Computed values

r²SCAN with half a core hole run on amorphous In-Ga-Zn oxide (In:Ga:Zn = 2:1:3), mean spectrum of 56 random O atoms, defect-free, 1 eV broadening, energy scale calibrated to ZnO's measured peak (remark: not checked against measurements; a learned potential made the glass) finished: peak cross-section of the O K-edge absorption (1st of 2 peaks) = 0.95 Mb, peak cross-section of the O K-edge absorption (2nd of 2 peaks) = 0.96 Mb